Relaxed structures from a DFT study of the reaction N-H* + Ta(NtBu)(NEtMe)3 → N-Ta(NtBu)(NEtMe)2* + HNEtMe (first ligand exchange) on θ-TaN(0001), with a full layer of NH in the places of the next N

They can include metastable forms and reference structures, such as a clean host or a free molecule. Learned potentials proposed many of the starting structures, and made any amorphous part.

A molecule (C13H33N4Ta), relaxed in r2SCAN+rVV10:
51
C13H33N4Ta
Ta -0.428 0.477 0.198
C 0.25 -3.396 1.023
C 1.175 -2.286 0.508
C 2.274 -2.017 1.543
C 1.811 -2.726 -0.817
N 0.399 -1.101 0.287
H -0.199 -3.1 1.973
H 0.803 -4.326 1.175
H -0.552 -3.58 0.306
H 2.842 -2.927 1.756
H 1.831 -1.655 2.472
H 2.967 -1.26 1.174
H 2.454 -1.935 -1.208
H 2.413 -3.628 -0.68
H 1.036 -2.935 -1.556
C -3.372 -1.911 -0.696
C -3.017 -1.194 0.601
N -2.36 0.09 0.394
C -3.272 1.153 0.007
H -2.464 -2.105 -1.27
H -4.049 -1.32 -1.315
H -3.861 -2.865 -0.487
H -2.348 -1.824 1.188
H -3.924 -1.035 1.202
H -4.019 1.334 0.791
H -3.804 0.94 -0.928
H -2.73 2.094 -0.14
C 2.435 1.953 0.855
C 1.442 2.201 1.976
N 0.087 1.81 1.625
C -0.854 2.244 2.646
H 3.445 2.217 1.172
H 2.184 2.545 -0.027
H 2.441 0.9 0.564
H 1.766 1.667 2.885
H 1.449 3.271 2.235
H -0.851 3.339 2.744
H -1.868 1.925 2.404
H -0.602 1.828 3.633
C 2.072 0.845 -2.925
C 0.595 0.515 -2.731
N -0.019 1.213 -1.609
C -0.305 2.609 -1.898
H 2.476 0.301 -3.781
H 2.232 1.91 -3.105
H 2.639 0.561 -2.037
H 0.488 -0.557 -2.563
H 0.041 0.755 -3.651
H -1.03 2.711 -2.717
H -0.717 3.11 -1.018
H 0.597 3.166 -2.181

A slab (C13H45N52Ta49, net moment 1 μB), relaxed in r2SCAN+rVV10 with the first 36 atoms held:
159
Lattice="10.1499 0 0 -5.0749 8.79 0 0 0 32.5" pbc="T T F"
Ta 0 0 6
Ta 5.075 0 6
Ta 2.537 1.465 6
Ta 7.612 1.465 6
Ta 0 2.93 6
Ta 5.075 2.93 6
Ta -2.537 4.395 6
Ta 2.537 4.395 6
Ta 0 5.86 6
Ta 5.075 5.86 6
Ta -2.537 7.325 6
Ta 2.537 7.325 6
N 3.383 0 7.44
N 8.458 0 7.44
N 0.846 1.465 7.44
N 5.921 1.465 7.44
N -1.692 2.93 7.44
N 3.383 2.93 7.44
N 0.846 4.395 7.44
N 5.921 4.395 7.44
N -1.692 5.86 7.44
N 3.383 5.86 7.44
N -4.229 7.325 7.44
N 0.846 7.325 7.44
Ta 0 0 8.88
Ta 5.075 0 8.88
Ta 2.537 1.465 8.88
Ta 7.612 1.465 8.88
Ta 0 2.93 8.88
Ta 5.075 2.93 8.88
Ta -2.537 4.395 8.88
Ta 2.537 4.395 8.88
Ta 0 5.86 8.88
Ta 5.075 5.86 8.88
Ta -2.537 7.325 8.88
Ta 2.537 7.325 8.88
N 3.383 0 10.314
N 8.458 0 10.314
N 0.846 1.465 10.315
N 5.921 1.465 10.313
N -1.692 2.93 10.314
N 3.383 2.931 10.314
N 0.846 4.395 10.314
N 5.921 4.396 10.315
N -1.692 5.86 10.314
N 3.383 5.86 10.314
N -4.229 7.325 10.314
N 0.846 7.325 10.315
Ta 0 0 11.77
Ta 5.075 0 11.767
Ta 2.537 1.465 11.768
Ta 7.613 1.465 11.771
Ta 0 2.931 11.769
Ta 5.075 2.931 11.767
Ta -2.537 4.395 11.77
Ta 2.538 4.396 11.772
Ta 0 5.86 11.769
Ta 5.075 5.861 11.77
Ta -2.538 7.325 11.771
Ta 2.538 7.325 11.77
N 8.455 0.004 13.177
N 0.845 1.465 13.172
N 5.926 1.465 13.172
N 3.38 2.935 13.174
N 8.457 2.927 13.177
N 0.852 4.396 13.176
N 5.921 4.396 13.172
N -1.694 5.863 13.176
N 3.382 5.856 13.178
N -4.224 7.327 13.177
N 0.847 7.325 13.172
N -1.695 8.785 13.174
Ta 0.006 0.014 14.638
Ta 2.522 1.465 14.631
Ta 7.612 1.467 14.648
Ta 0.009 2.918 14.633
Ta 5.083 2.943 14.626
Ta 7.598 4.395 14.641
Ta 0.009 5.873 14.633
Ta 5.084 5.85 14.637
Ta -2.538 7.324 14.647
Ta 2.523 7.324 14.64
Ta 0.007 8.777 14.629
Ta 2.538 4.397 14.651
N 3.394 0.019 15.865
N 0.848 1.466 15.867
N 5.896 1.465 15.862
N -1.679 2.945 15.869
N 3.396 2.909 15.866
N 0.825 4.395 15.87
N 5.916 4.39 15.864
N -1.678 5.846 15.874
N 3.395 5.871 15.876
N 0.842 7.328 15.864
N 5.909 7.331 15.869
N 3.388 8.78 15.875
H 3.411 0.07 16.875
H 0.861 1.487 16.878
H 5.828 1.459 16.871
H 3.436 2.843 16.875
H -1.598 2.978 16.878
H 5.877 4.343 16.871
H 0.73 4.423 16.879
H -1.636 5.785 16.885
H 3.445 5.9 16.886
H 0.809 7.33 16.873
H 5.891 7.354 16.88
H 3.39 8.741 16.886
H 2.549 4.235 18.078
H 7.357 1.467 18.215
H 6.32 5.728 18.19
H -1.991 7.43 18.305
H 6.969 3.165 18.426
H 2.006 6.445 18.385
H 9.655 0.835 18.55
H 1.725 2.94 18.934
C 7.347 2.284 18.951
C 2.089 3.968 19.039
H 5.211 6.745 19.129
C 5.997 5.985 19.201
H 0.519 6.901 19.222
H -3.112 8.508 19.154
N 0.995 4.88 19.344
C 1.413 6.275 19.298
C -2.359 7.725 19.29
N -1.431 2.546 19.376
C -0.655 1.326 19.522
H 5.403 1.719 19.722
H 5.577 5.094 19.674
H 2.877 3.967 19.806
H 0.335 1.531 19.945
H -1.527 8.136 19.868
C -2.956 6.507 20.007
C 6.405 1.944 20.101
N -1.964 5.473 20.1
H 9.014 0.6 20.192
Ta -0.702 4.221 20.189
H 2.534 7.742 20.43
C 2.224 6.698 20.52
H 3.128 6.096 20.632
H 6.75 1.077 20.668
H 6.333 2.791 20.789
H 1.626 6.591 21.428
C -3.422 6.911 21.41
H -4.175 7.702 21.351
H 1.362 2.892 21.491
H 6.289 6.054 21.926
H -2.578 7.277 22
N -0.347 3.914 22.123
C 0.819 3.095 22.425
H -0.213 1.194 22.513
H 1.522 3.671 23.048
H -1.805 5.109 23.006
C 0.502 1.767 23.107
H 1.409 1.171 23.226
C -1.029 4.406 23.3
H -1.503 3.601 23.876
H -0.328 4.924 23.973
H 0.072 1.92 24.097

A slab (C13H45N52Ta49, net moment 0.2 μB), relaxed in r2SCAN+rVV10 with the first 36 atoms held:
159
Lattice="10.1499 0 0 -5.0749 8.79 0 0 0 32.5" pbc="T T F"
Ta 0 0 6
Ta 5.075 0 6
Ta 2.537 1.465 6
Ta 7.612 1.465 6
Ta 0 2.93 6
Ta 5.075 2.93 6
Ta -2.537 4.395 6
Ta 2.537 4.395 6
Ta 0 5.86 6
Ta 5.075 5.86 6
Ta -2.537 7.325 6
Ta 2.537 7.325 6
N 3.383 0 7.44
N 8.458 0 7.44
N 0.846 1.465 7.44
N 5.921 1.465 7.44
N -1.692 2.93 7.44
N 3.383 2.93 7.44
N 0.846 4.395 7.44
N 5.921 4.395 7.44
N -1.692 5.86 7.44
N 3.383 5.86 7.44
N -4.229 7.325 7.44
N 0.846 7.325 7.44
Ta 0 0 8.88
Ta 5.075 0 8.88
Ta 2.537 1.465 8.88
Ta 7.612 1.465 8.88
Ta 0 2.93 8.88
Ta 5.075 2.93 8.88
Ta -2.537 4.395 8.88
Ta 2.537 4.395 8.88
Ta 0 5.86 8.88
Ta 5.075 5.86 8.88
Ta -2.537 7.325 8.88
Ta 2.537 7.325 8.88
N 3.384 0 10.315
N 8.458 0 10.314
N 0.846 1.464 10.314
N 5.92 1.465 10.314
N -1.692 2.93 10.314
N 3.384 2.929 10.314
N 0.846 4.395 10.314
N 5.921 4.395 10.315
N -1.692 5.859 10.314
N 3.383 5.86 10.315
N -4.23 7.325 10.314
N 0.845 7.325 10.314
Ta 0 0 11.771
Ta 5.075 0 11.77
Ta 2.538 1.465 11.771
Ta 7.612 1.465 11.767
Ta 0 2.93 11.768
Ta 5.075 2.93 11.771
Ta -2.538 4.395 11.77
Ta 2.538 4.395 11.768
Ta 0 5.86 11.771
Ta 5.075 5.86 11.77
Ta -2.538 7.325 11.768
Ta 2.537 7.325 11.77
N 3.384 0 13.172
N 8.463 0 13.174
N 0.844 1.461 13.176
N 5.917 1.469 13.174
N -1.691 2.93 13.169
N 3.389 2.928 13.176
N 0.844 4.4 13.173
N 5.919 4.392 13.178
N -1.688 5.859 13.175
N 3.382 5.861 13.172
N 0.843 7.32 13.177
N 5.917 7.329 13.175
Ta 0 -0.001 14.646
Ta 2.546 1.45 14.645
Ta 7.617 1.478 14.626
Ta -0.012 2.932 14.631
Ta 5.076 2.931 14.646
Ta -2.53 4.381 14.643
Ta 2.547 4.406 14.627
Ta -0.003 5.859 14.648
Ta 5.058 5.86 14.639
Ta -2.532 7.337 14.626
Ta 2.544 7.313 14.639
Ta -0.014 8.789 14.639
N 8.44 0.009 15.862
N 0.848 1.48 15.868
N 5.93 1.453 15.869
N -1.687 2.921 15.86
N 3.37 2.933 15.872
N 0.861 4.382 15.864
N 5.926 4.41 15.875
N -1.713 5.865 15.869
N 3.378 5.856 15.866
N -4.218 7.31 15.87
N 0.851 7.334 15.876
N -1.69 8.78 15.865
H 8.396 0.042 16.871
H 5.947 1.434 16.882
H 0.847 1.518 16.878
H 8.482 2.848 16.866
H 3.352 2.956 16.885
H 0.937 4.36 16.872
H 5.939 4.464 16.886
H 3.346 5.836 16.875
H -1.8 5.903 16.878
H -4.16 7.263 16.881
H 0.862 7.352 16.889
H -1.702 8.683 16.871
H -0.722 4.331 18.019
H 4.109 7.392 18.104
H 2.719 1.2 18.242
H 7.24 3.328 18.243
H 1.264 0.238 18.469
H 4.836 0.084 18.711
H 4.091 4.924 18.749
H -0.347 5.801 18.897
H 2.558 7.608 18.938
C 2.144 0.63 18.987
C -0.803 4.809 19.004
C 3.646 7.623 19.065
C 7.208 3.677 19.287
N -2.195 4.923 19.41
H 3.949 8.631 19.359
H 6.161 3.892 19.511
N -2.136 8.288 19.452
H 2.551 5.159 19.602
H 1.153 2.418 19.69
H -0.194 4.238 19.718
C 3.64 5.202 19.706
C -0.739 8.634 19.662
H 8.732 2.278 19.981
C 1.698 1.565 20.105
H 7.08 1.676 20.097
C 4.096 6.608 20.121
H -0.188 7.8 20.114
C 7.703 2.567 20.209
N 5.527 6.644 20.215
H 4.459 0.703 20.336
Ta -2.845 6.601 20.273
H 3.944 4.467 20.455
H 2.548 1.959 20.667
H 1.041 1.036 20.801
H 7.663 2.891 21.253
H 2.386 6.95 21.421
C 3.479 6.969 21.478
H -0.393 5.962 21.618
H 3.792 7.97 21.78
H 3.799 6.26 22.244
N -2.342 6.525 22.197
C -0.995 6.094 22.525
H -0.977 5.129 23.049
H 5.847 4.835 23.124
H -4.051 7.304 23.077
H -0.477 6.832 23.154
C -3.205 6.675 23.359
C 6.423 5.347 23.898
H -2.657 7.208 24.15
H 7.236 4.688 24.209
H 5.775 5.506 24.763

A slab (C13H45N52Ta49, net moment 0.5 μB), relaxed in r2SCAN+rVV10 with the first 36 atoms held:
159
Lattice="10.1499 0 0 -5.0749 8.79 0 0 0 32.5" pbc="T T F"
Ta 0 0 6
Ta 5.075 0 6
Ta 2.537 1.465 6
Ta 7.612 1.465 6
Ta 0 2.93 6
Ta 5.075 2.93 6
Ta -2.537 4.395 6
Ta 2.537 4.395 6
Ta 0 5.86 6
Ta 5.075 5.86 6
Ta -2.537 7.325 6
Ta 2.537 7.325 6
N 3.383 0 7.44
N 8.458 0 7.44
N 0.846 1.465 7.44
N 5.921 1.465 7.44
N -1.692 2.93 7.44
N 3.383 2.93 7.44
N 0.846 4.395 7.44
N 5.921 4.395 7.44
N -1.692 5.86 7.44
N 3.383 5.86 7.44
N -4.229 7.325 7.44
N 0.846 7.325 7.44
Ta 0 0 8.88
Ta 5.075 0 8.88
Ta 2.537 1.465 8.88
Ta 7.612 1.465 8.88
Ta 0 2.93 8.88
Ta 5.075 2.93 8.88
Ta -2.537 4.395 8.88
Ta 2.537 4.395 8.88
Ta 0 5.86 8.88
Ta 5.075 5.86 8.88
Ta -2.537 7.325 8.88
Ta 2.537 7.325 8.88
N 3.383 0 10.314
N 8.458 0 10.314
N 0.846 1.465 10.314
N 5.921 1.465 10.314
N -1.692 2.93 10.314
N 3.383 2.931 10.314
N 0.846 4.395 10.314
N 5.921 4.395 10.314
N -1.691 5.86 10.314
N 3.383 5.86 10.314
N -4.229 7.325 10.314
N 0.846 7.325 10.314
Ta 5.075 0 11.767
Ta 10.149 0 11.77
Ta 2.537 1.465 11.768
Ta 7.612 1.465 11.771
Ta 0 2.93 11.769
Ta 5.075 2.931 11.768
Ta -2.537 4.395 11.77
Ta 2.537 4.396 11.773
Ta 0.001 5.86 11.77
Ta 5.075 5.861 11.769
Ta -2.538 7.325 11.771
Ta 2.537 7.325 11.77
N 8.454 0.004 13.178
N 0.846 1.464 13.17
N 5.926 1.467 13.172
N 3.38 2.936 13.175
N 8.455 2.926 13.175
N 0.851 4.395 13.177
N 5.922 4.396 13.171
N -1.692 5.864 13.176
N 3.381 5.856 13.178
N -4.224 7.326 13.176
N 0.845 7.327 13.17
N -1.696 8.785 13.172
Ta 0.004 0.012 14.639
Ta 2.522 1.465 14.632
Ta 7.611 1.467 14.649
Ta 0.007 2.916 14.631
Ta 5.082 2.946 14.632
Ta 7.6 4.396 14.638
Ta 0.011 5.872 14.64
Ta 5.084 5.85 14.633
Ta -2.536 7.324 14.646
Ta 2.522 7.324 14.638
Ta 0.004 8.782 14.625
Ta 2.537 4.396 14.653
N 3.392 0.015 15.867
N 0.849 1.466 15.866
N 5.897 1.465 15.865
N -1.68 2.947 15.87
N 3.395 2.91 15.867
N 0.825 4.388 15.874
N 5.92 4.395 15.867
N -1.68 5.846 15.872
N 3.398 5.874 15.873
N 0.838 7.339 15.857
N 5.906 7.327 15.866
N 3.385 8.777 15.875
H 3.405 0.047 16.88
H 0.874 1.494 16.876
H 5.838 1.464 16.875
H 3.433 2.838 16.876
H -1.617 2.996 16.88
H 0.737 4.346 16.883
H 5.918 4.378 16.878
H -1.659 5.792 16.884
H 3.465 5.911 16.882
H 5.879 7.332 16.876
H 0.786 7.399 16.863
H 3.381 8.727 16.886
H 1.632 5.988 17.871
H 7.354 1.651 18.268
H 2.689 3.984 18.295
H 9.589 0.914 18.376
H -2.384 7.157 18.416
H 6.508 5.929 18.601
H 7.009 3.302 18.765
C 1.368 6.091 18.932
H 0.424 6.64 18.981
C 7.403 2.345 19.12
C -3.196 6.815 19.062
H -3.957 7.602 19.107
H 2.525 7.884 19.163
C 2.305 3.906 19.322
C -0.581 1.3 19.406
N -1.348 2.531 19.491
H 2.057 2.853 19.489
N 1.139 4.761 19.483
H 3.442 6.426 19.53
C 2.46 6.896 19.627
H 0.462 1.461 19.702
H 5.504 1.671 19.92
H 3.121 4.161 20.011
H 9.175 0.505 20.055
C 6.531 1.834 20.262
Ta -0.52 4.114 20.397
N -1.719 5.424 20.394
H -1.166 8.043 20.445
C -2.679 6.488 20.466
H 6.903 0.888 20.661
H 2.244 7.024 20.691
H 5.809 5.174 20.92
H 6.513 2.563 21.076
C -2.014 7.736 21.062
H -2.726 8.566 21.113
C 6.291 6.056 21.347
H 5.549 6.856 21.424
H 1.308 2.354 21.608
H -1.646 7.531 22.069
N -0.151 3.678 22.306
H 9.519 0.97 22.429
H 6.636 5.803 22.352
C 0.792 2.595 22.549
C 0.159 1.319 23.098
H 0.906 0.529 23.197
H 1.584 2.94 23.231
H -1.288 5.129 23.276
C -0.695 4.25 23.52
H -0.281 1.486 24.082
H -1.341 3.548 24.063
H 0.11 4.555 24.204

A slab (C13H45N52Ta49, net moment 0.4 μB), relaxed in r2SCAN+rVV10 with the first 36 atoms held:
159
Lattice="10.1499 0 0 -5.0749 8.79 0 0 0 32.5" pbc="T T F"
Ta 0 0 6
Ta 5.075 0 6
Ta 2.537 1.465 6
Ta 7.612 1.465 6
Ta 0 2.93 6
Ta 5.075 2.93 6
Ta -2.537 4.395 6
Ta 2.537 4.395 6
Ta 0 5.86 6
Ta 5.075 5.86 6
Ta -2.537 7.325 6
Ta 2.537 7.325 6
N 3.383 0 7.44
N 8.458 0 7.44
N 0.846 1.465 7.44
N 5.921 1.465 7.44
N -1.692 2.93 7.44
N 3.383 2.93 7.44
N 0.846 4.395 7.44
N 5.921 4.395 7.44
N -1.692 5.86 7.44
N 3.383 5.86 7.44
N -4.229 7.325 7.44
N 0.846 7.325 7.44
Ta 0 0 8.88
Ta 5.075 0 8.88
Ta 2.537 1.465 8.88
Ta 7.612 1.465 8.88
Ta 0 2.93 8.88
Ta 5.075 2.93 8.88
Ta -2.537 4.395 8.88
Ta 2.537 4.395 8.88
Ta 0 5.86 8.88
Ta 5.075 5.86 8.88
Ta -2.537 7.325 8.88
Ta 2.537 7.325 8.88
N 3.383 0 10.314
N 8.458 0 10.314
N 0.846 1.465 10.314
N 5.921 1.465 10.315
N -1.692 2.93 10.314
N 3.382 2.93 10.314
N 0.846 4.395 10.315
N 5.921 4.395 10.313
N -1.692 5.86 10.314
N 3.382 5.86 10.314
N -4.229 7.325 10.315
N 0.846 7.325 10.314
Ta 0 0 11.769
Ta 5.075 0 11.77
Ta 2.538 1.465 11.771
Ta 7.613 1.465 11.771
Ta 0 2.93 11.769
Ta 5.075 2.93 11.767
Ta -2.537 4.395 11.771
Ta 2.537 4.395 11.769
Ta 0 5.86 11.769
Ta 5.075 5.86 11.767
Ta -2.537 7.325 11.77
Ta 2.537 7.326 11.772
N 3.381 0.004 13.177
N 0.852 1.466 13.175
N 5.921 1.465 13.171
N 3.379 2.927 13.174
N 8.455 2.933 13.176
N 0.846 4.395 13.171
N 5.926 4.394 13.171
N -1.694 5.855 13.176
N 3.379 5.866 13.175
N -4.228 7.325 13.17
N 0.85 7.326 13.176
N 3.382 8.785 13.178
Ta 5.083 0.015 14.635
Ta 2.539 1.465 14.648
Ta 7.6 1.463 14.641
Ta 0.005 2.941 14.633
Ta 5.08 2.917 14.628
Ta 2.52 4.397 14.639
Ta 7.611 4.395 14.647
Ta 0.007 5.846 14.632
Ta 5.082 5.873 14.624
Ta -2.55 7.325 14.642
Ta -5.064 8.779 14.633
Ta 2.535 7.326 14.653
N 8.474 0.012 15.872
N 0.831 1.47 15.866
N 5.918 1.47 15.862
N -1.686 2.919 15.874
N 3.394 2.948 15.869
N 0.842 4.393 15.868
N 5.896 4.394 15.858
N 3.398 5.846 15.869
N -1.681 5.871 15.871
N 0.818 7.324 15.869
N 5.916 7.318 15.86
N -1.682 8.776 15.877
H 8.548 0.037 16.881
H 0.798 1.497 16.876
H 5.898 1.495 16.871
H -1.663 2.893 16.887
H 3.418 2.995 16.879
H 0.827 4.389 16.88
H 5.828 4.385 16.867
H 3.464 5.816 16.879
H -1.624 5.89 16.882
H 0.689 7.33 16.873
H 5.876 7.269 16.867
H -1.653 8.725 16.89
H 1.871 8.61 18.035
H 1.884 6.177 18.12
H -4.004 8.645 18.169
H 2.78 1.659 18.327
H 7.249 4.431 18.252
H -3.228 6.148 18.399
H 5.025 1.219 18.835
C 7.112 5.244 18.983
H -0.093 0.812 19.1
H 6.595 1.996 19.117
C 1.596 8.639 19.1
C 0.72 0.082 19.177
H 1.614 2.649 19.22
H 5.004 4.832 19.248
C 1.598 6.253 19.178
C 2.411 1.905 19.326
H -0.936 3.524 19.315
C 5.959 1.151 19.396
H 1.03 5.347 19.414
N 0.816 7.458 19.431
H 5.4 7.958 19.627
N -1.791 5.419 19.715
H 2.544 8.601 19.662
H 2.52 6.238 19.78
H 3.226 2.346 19.904
C 5.901 4.953 19.864
C 1.879 0.64 20.012
N -2.16 8.436 20.113
C -1.237 4.155 20.167
Ta -0.957 7.133 20.321
H 6.025 4.038 20.446
H 5.711 1.239 20.458
H 5.735 5.781 20.558
H -1.951 3.58 20.772
H -0.353 4.307 20.793
H 0.585 1.761 21.349
C 1.367 0.997 21.412
H 0.946 0.115 21.898
H 1.145 5.873 21.872
H 2.18 1.381 22.031
N -0.594 6.999 22.273
C 0.614 6.323 22.716
H 4.412 0.851 23.029
H -2.35 7.812 23.021
H 1.322 7.006 23.201
H 0.38 5.518 23.426
C -1.333 7.619 23.363
C 4.363 0.134 23.851
H -1.404 6.907 24.199
H 0.299 8.775 24.234
H 3.764 0.57 24.655

A slab (C10H36N51Ta49, net moment 0.2 μB), relaxed in r2SCAN+rVV10 with the first 36 atoms held:
146
Lattice="10.1499 0 0 -5.0749 8.79 0 0 0 32.5" pbc="T T F"
Ta 0 0 6
Ta 5.075 0 6
Ta 2.537 1.465 6
Ta 7.612 1.465 6
Ta 0 2.93 6
Ta 5.075 2.93 6
Ta -2.537 4.395 6
Ta 2.537 4.395 6
Ta 0 5.86 6
Ta 5.075 5.86 6
Ta -2.537 7.325 6
Ta 2.537 7.325 6
N 3.383 0 7.44
N 8.458 0 7.44
N 0.846 1.465 7.44
N 5.921 1.465 7.44
N -1.692 2.93 7.44
N 3.383 2.93 7.44
N 0.846 4.395 7.44
N 5.921 4.395 7.44
N -1.692 5.86 7.44
N 3.383 5.86 7.44
N -4.229 7.325 7.44
N 0.846 7.325 7.44
Ta 0 0 8.88
Ta 5.075 0 8.88
Ta 2.537 1.465 8.88
Ta 7.612 1.465 8.88
Ta 0 2.93 8.88
Ta 5.075 2.93 8.88
Ta -2.537 4.395 8.88
Ta 2.537 4.395 8.88
Ta 0 5.86 8.88
Ta 5.075 5.86 8.88
Ta -2.537 7.325 8.88
Ta 2.537 7.325 8.88
N 3.383 0 10.313
N 8.459 0 10.314
N 0.846 1.465 10.314
N 5.921 1.465 10.314
N -1.692 2.93 10.314
N 3.383 2.93 10.314
N 0.846 4.395 10.314
N 5.921 4.395 10.315
N -1.692 5.859 10.314
N 3.383 5.86 10.314
N -4.229 7.325 10.315
N 0.846 7.325 10.313
Ta 0.001 0 11.77
Ta 2.538 1.464 11.77
Ta 7.612 1.465 11.768
Ta 0 2.932 11.768
Ta 5.076 2.929 11.768
Ta -2.537 4.396 11.773
Ta 2.537 4.396 11.769
Ta -0.002 5.861 11.77
Ta 5.077 5.861 11.769
Ta -2.536 7.324 11.772
Ta 2.538 7.325 11.77
Ta -0.002 8.787 11.768
N 0.85 1.468 13.173
N 5.921 1.464 13.169
N -1.695 2.94 13.177
N 3.381 2.927 13.173
N 0.845 4.399 13.172
N 5.93 4.395 13.178
N -1.694 5.858 13.179
N 3.383 5.865 13.175
N -4.226 7.325 13.175
N 0.844 7.32 13.174
N -1.695 8.786 13.176
N 3.383 8.786 13.173
Ta 2.539 1.465 14.642
Ta 7.596 1.461 14.629
Ta 5.08 2.912 14.625
Ta 0.008 2.952 14.627
Ta 2.525 4.399 14.639
Ta -0.012 5.862 14.644
Ta 5.088 5.875 14.634
Ta 2.538 7.328 14.641
Ta -5.062 8.78 14.639
Ta -0.003 8.784 14.635
Ta -2.533 4.404 14.666
Ta -2.533 7.317 14.652
N 3.381 0.012 15.868
N 8.472 0.014 15.865
N 0.831 1.472 15.866
N 5.923 1.467 15.86
N 3.391 2.947 15.866
N 8.472 2.897 15.856
N 0.853 4.395 15.862
N 5.889 4.385 15.862
N 3.389 5.851 15.868
N 0.855 7.327 15.858
N 5.91 7.328 15.866
N -1.688 5.863 15.954
H 8.5 0.024 16.877
H 0.822 1.489 16.878
H 5.964 1.519 16.867
H -1.577 2.814 16.854
H 3.412 2.963 16.878
H 0.787 4.363 16.871
H 5.746 4.363 16.858
H 3.362 5.846 16.881
H 0.744 7.293 16.862
H 5.889 7.259 16.875
H -1.664 8.742 16.877
Ta -1.712 5.912 17.959
H 1.565 8.675 18.005
H 4.441 1.166 18.103
H 1.662 3.18 18.251
H -4.794 8.667 18.275
H 4.703 5.413 18.488
H 7.619 3.125 18.564
N -0.758 7.285 18.605
H 5.969 4.2 18.669
H -1.052 2.205 18.782
N -0.809 4.326 18.818
N -3.492 6.195 18.884
C 5.631 5.174 19.027
C 1.416 8.347 19.035
C -1.574 3.121 19.094
H 1.872 7.36 19.146
H 4.246 7.545 19.07
C 4.38 0.885 19.156
C 5.13 8.167 19.221
C 1.405 3.23 19.313
H 3.327 0.901 19.446
H 0.913 5.32 19.391
C -0.078 8.287 19.39
H 1.01 2.256 19.609
C 0.425 4.367 19.598
H 7.013 0.25 19.701
C -3.823 7.356 19.712
H 4.905 1.64 19.75
H -2.948 8.001 19.754
H 2.328 3.39 19.876
H 9.943 0.141 19.958
H 5.371 5.041 20.087
H 8.354 3.024 20.169
H 0.182 4.358 20.674
H -4.026 7.012 20.739
C -0.209 7.925 20.879
H 0.253 6.955 21.072
H -1.259 7.864 21.168
H 0.282 8.675 21.505

A slab (C10H36N51Ta49, net moment 0.8 μB), relaxed in r2SCAN+rVV10 with the first 36 atoms held:
146
Lattice="10.1499 0 0 -5.0749 8.79 0 0 0 32.5" pbc="T T F"
Ta 0 0 6
Ta 5.075 0 6
Ta 2.537 1.465 6
Ta 7.612 1.465 6
Ta 0 2.93 6
Ta 5.075 2.93 6
Ta -2.537 4.395 6
Ta 2.537 4.395 6
Ta 0 5.86 6
Ta 5.075 5.86 6
Ta -2.537 7.325 6
Ta 2.537 7.325 6
N 3.383 0 7.44
N 8.458 0 7.44
N 0.846 1.465 7.44
N 5.921 1.465 7.44
N -1.692 2.93 7.44
N 3.383 2.93 7.44
N 0.846 4.395 7.44
N 5.921 4.395 7.44
N -1.692 5.86 7.44
N 3.383 5.86 7.44
N -4.229 7.325 7.44
N 0.846 7.325 7.44
Ta 0 0 8.88
Ta 5.075 0 8.88
Ta 2.537 1.465 8.88
Ta 7.612 1.465 8.88
Ta 0 2.93 8.88
Ta 5.075 2.93 8.88
Ta -2.537 4.395 8.88
Ta 2.537 4.395 8.88
Ta 0 5.86 8.88
Ta 5.075 5.86 8.88
Ta -2.537 7.325 8.88
Ta 2.537 7.325 8.88
N 3.382 0 10.313
N 8.459 0 10.315
N 0.846 1.464 10.314
N 5.92 1.466 10.314
N -1.691 2.93 10.313
N 3.383 2.93 10.314
N 0.846 4.395 10.314
N 5.921 4.395 10.314
N -1.691 5.859 10.314
N 3.384 5.861 10.313
N -4.229 7.325 10.315
N 0.845 7.325 10.314
Ta 2.538 1.466 11.769
Ta 7.609 1.466 11.767
Ta 0.001 2.932 11.766
Ta 5.075 2.931 11.77
Ta -2.537 4.394 11.772
Ta 2.539 4.398 11.771
Ta 0 5.86 11.772
Ta 5.077 5.859 11.769
Ta -2.536 7.322 11.77
Ta 2.536 7.324 11.769
Ta -5.075 8.789 11.769
Ta -0.003 8.789 11.767
N 8.458 -0.001 13.172
N 0.847 1.466 13.173
N 5.918 1.464 13.17
N -1.692 2.934 13.173
N 3.382 2.931 13.174
N 0.846 4.398 13.175
N 5.928 4.396 13.179
N -1.69 5.855 13.177
N 3.387 5.865 13.175
N -4.225 7.322 13.175
N 0.839 7.324 13.175
N -1.697 8.786 13.173
Ta 5.058 -0.001 14.626
Ta 2.546 1.486 14.64
Ta 7.587 1.466 14.631
Ta 0.014 2.948 14.621
Ta 5.073 2.931 14.639
Ta 2.543 4.405 14.64
Ta 5.086 5.858 14.635
Ta -2.52 7.292 14.644
Ta 2.53 7.329 14.633
Ta 5.067 8.774 14.643
Ta -2.527 4.393 14.658
Ta -0.004 5.857 14.662
N -1.665 2.888 15.847
N 3.358 0.006 15.864
N 8.46 0.016 15.864
N 0.839 1.449 15.859
N 5.915 1.46 15.863
N 3.38 2.937 15.877
N 0.857 4.383 15.883
N 5.913 4.389 15.874
N -1.697 5.859 15.949
N 3.385 5.873 15.865
N -4.227 7.34 15.852
N 0.847 7.349 15.855
H -1.498 2.85 16.842
H 8.483 0.056 16.876
H 0.831 1.422 16.871
H 5.954 1.441 16.872
H 3.383 2.915 16.889
H 0.868 4.223 16.882
H 5.878 4.457 16.882
H 3.359 5.921 16.874
H -4.108 7.273 16.859
H 0.782 7.468 16.852
H -1.764 8.772 16.875
Ta -1.665 5.719 17.946
H 7.023 3.047 18.163
H 4.474 5.03 18.175
H 4.545 7.584 18.228
H 4.457 0.956 18.319
H 1.259 5.87 18.271
H 1.397 3.051 18.513
N -3.268 6.191 18.607
H 1.624 7.557 18.591
H 8.197 1.877 18.759
N -1.304 3.906 18.789
C 7.805 2.896 18.91
C 0.999 6.715 18.918
N -0.429 7.004 18.866
H 0.335 1.739 19.033
C 4.79 5.062 19.22
C 4.958 7.556 19.24
C 4.829 0.682 19.31
H 5.921 0.695 19.278
C 0.802 2.673 19.349
H -4.519 8.408 19.361
H 5.289 4.12 19.454
C 5.731 6.25 19.472
C -0.794 8.114 19.742
C -0.253 3.688 19.782
H 3.896 5.142 19.846
H -1.883 8.161 19.773
H 7.34 2.923 19.907
H 1.31 6.465 19.944
H 4.514 1.453 20.017
H 0.237 4.634 20.017
H 4.136 7.657 19.955
H 1.484 2.444 20.173
H -0.717 3.349 20.721
H -0.446 7.896 20.765
C 6.204 6.195 20.933
H 6.788 5.287 21.097
H -3.312 7.054 21.163
H 5.354 6.198 21.622
